DFT results

[r2SCAN] hexagonal TaCoAs₂ (space group P6₃/mmc): density = 10.47 g/cm^3, energy relative to competing phases = 55 meV/atom, cohesive energy = 4.99 eV per atom, DOS at EF = 0.44 per eV per atom
[r2SCAN] monoclinic Ni₂Pt₃ (space group C2/m): density = 17.11 g/cm^3, energy relative to competing phases = 40 meV/atom, cohesive energy = 5.36 eV per atom, DOS at EF = 0.89 per eV per atom
[r2SCAN+rVV10] Cu3VS3 (space group P1): density = 5.08 g/cm^3, energy relative to competing phases = 128 meV/atom, cohesive energy = 4.33 eV per atom, DOS at EF = 0.16 per eV per atom
[r2SCAN] orthorhombic Fe₃Co₃Ga₂ (space group Amm2): density = 8.30 g/cm^3, energy relative to competing phases = 91 meV/atom, cohesive energy = 4.36 eV per atom, DOS at EF = 0.49 per eV per atom
[r2SCAN] monoclinic Gd2O3 (space group C2/m): density = 8.32 g/cm^3, cohesive energy = 7.01 eV per atom; vs measured: density 8.298 g/cm³ (monoclinic)
[r2SCAN] trigonal NiCuSi₂ (space group P3̄m1): density = 6.05 g/cm^3, energy relative to competing phases = 196 meV/atom, cohesive energy = 4.56 eV per atom, DOS at EF = 0.38 per eV per atom
[r2SCAN] NbGe3 (space group P-1): density = 7.08 g/cm^3, energy relative to competing phases = 94 meV/atom, cohesive energy = 4.67 eV per atom, DOS at EF = 0.25 per eV per atom
[r2SCAN] monoclinic Li₃Mg₂Hf₂O₆N (space group C2/m): density = 6.36 g/cm^3, energy relative to competing phases = 39 meV/atom, cohesive energy = 5.83 eV per atom
[r2SCAN] RuWO4 (space group P-421m): density = 8.77 g/cm^3, cohesive energy = 6.03 eV per atom
[r2SCAN+rVV10] orthorhombic K₂CaTe₂ (space group Ibam): density = 2.95 g/cm^3, energy relative to competing phases = 87 meV/atom, cohesive energy = 3.22 eV per atom
[r2SCAN] monoclinic NiGa (space group C2/m): density = 8.08 g/cm^3, cohesive energy = 4.11 eV per atom, DOS at EF = 0.394 per eV per atom
[r2SCAN] YCrMoN4 (space group Pmc21): density = 5.45 g/cm^3, energy relative to competing phases = 139 meV/atom, cohesive energy = 5.53 eV per atom
[r2SCAN+rVV10] trigonal CuMgNiCoSe₄ (space group P3m1): density = 6.18 g/cm^3, energy relative to competing phases = 114 meV/atom, cohesive energy = 3.84 eV per atom, DOS at EF = 0.20 per eV per atom
[optB86b-vdW] orthorhombic TlAuSe (space group Pmma): density = 9.61 g/cm^3, energy relative to competing phases = 7 meV/atom, DOS at EF = 0.01 per eV per atom
[r2SCAN+rVV10] orthorhombic NaCu₂Se₂ (space group Amm2): density = 5.23 g/cm^3, cohesive energy = 3.50 eV per atom, DOS at EF = 0.401 per eV per atom
[r2SCAN] CrTa5N3 (space group Cm): density = 14.29 g/cm^3, cohesive energy = 7.29 eV per atom, DOS at EF = 0.401 per eV per atom
[r2SCAN] Hf2Ag3B3 (space group Cmcm): density = 11.06 g/cm^3, energy relative to competing phases = 52 meV/atom, cohesive energy = 5.55 eV per atom, DOS at EF = 0.25 per eV per atom
[r2SCAN+U] SnV7(BO3)8 (space group R-3): density = 4.27 g/cm^3, energy relative to competing phases = 11 meV/atom, DOS at EF = 0.22 per eV per atom
[r2SCAN+rVV10] Au8Bi2S (space group P21/m), no spin: density = 15.14 g/cm^3, cohesive energy = 3.53 eV per atom, DOS at EF = 0.317 per eV per atom
[r2SCAN] monoclinic Li₃ScNi₂ (space group Pm): density = 3.00 g/cm^3, energy relative to competing phases = 33 meV/atom, cohesive energy = 3.22 eV per atom, DOS at EF = 0.53 per eV per atom
[r2SCAN+rVV10] V2MoS6 (space group P3m1): density = 4.05 g/cm^3, energy relative to competing phases = 24 meV/atom, cohesive energy = 4.83 eV per atom, DOS at EF = 0.18 per eV per atom
[r2SCAN] orthorhombic Al₂B (space group Cmcm): density = 2.94 g/cm^3, energy relative to competing phases = 175 meV/atom, cohesive energy = 4.32 eV per atom, DOS at EF = 0.27 per eV per atom
[r2SCAN+U] Na2MnP5O15 (space group P21/m): density = 2.75 g/cm^3, energy relative to competing phases = -5 meV/atom
[r2SCAN] monoclinic InMoN₂ (space group C2/m), treated as non-magnetic: density = 7.89 g/cm^3, cohesive energy = 4.71 eV per atom, DOS at EF = 0.095 per eV per atom
[r2SCAN] tetragonal Mn₄RuIr₂Ga (space group I4̄m2): density = 11.62 g/cm^3, energy relative to competing phases = 90 meV/atom, cohesive energy = 4.86 eV per atom, DOS at EF = 0.53 per eV per atom
[r2SCAN+U] rhombohedral Ba₄Mo₂TcO₁₂ (space group R3̄m): density = 5.83 g/cm^3, energy relative to competing phases = 94 meV/atom
[r2SCAN] monoclinic CoAl₂Si (space group P2₁/m): density = 4.39 g/cm^3, energy relative to competing phases = 21 meV/atom, cohesive energy = 4.48 eV per atom, DOS at EF = 0.26 per eV per atom
[r2SCAN] triclinic La₆O₈(O₂) (space group P1̄): density = 6.29 g/cm^3, energy relative to competing phases = 28 meV/atom, cohesive energy = 6.70 eV per atom
[r2SCAN] triclinic Lu₂ZrO₅ (space group P1̄), treated as non-magnetic: density = 8.34 g/cm^3, cohesive energy = 7.38 eV per atom
[r2SCAN+rVV10] monoclinic NbCuAu₄As₂ (space group C2/m), treated as non-magnetic: density = 13.15 g/cm^3, cohesive energy = 4.19 eV per atom, DOS at EF = 0.237 per eV per atom
[r2SCAN] tetragonal Ba₃ZrO₅ (space group P4/ncc): density = 5.44 g/cm^3, energy relative to competing phases = 118 meV/atom, cohesive energy = 6.01 eV per atom
[r2SCAN+U] CoRh3O6 (space group R3m): density = 7.01 g/cm^3, energy relative to competing phases = 16 meV/atom, DOS at EF = 0.15 per eV per atom